First-principles data

r2SCAN predicts that interstitial Ga in γ-Ca2SiO4 in Pnma has a net cell magnetic moment change ΔM for one added Ga atom of 0.00 μ_B.
r2SCAN+rVV10 predicts that tetragonal Cu₂GaBSe₄ in I-4 has a degree of elongation of the equilibrium particle shape of 1.17, an equilibrium crystal shape (ECS) flatness of 1, a Wulff area fraction of the main facet family of 40 %, an average surface energy of the equilibrium crystal shape of 0.56 J m⁻², an E_f of a 5 nm nanoparticle of -0.280 eV atom⁻¹ and a sphericity of the Wulff shape of 0.927.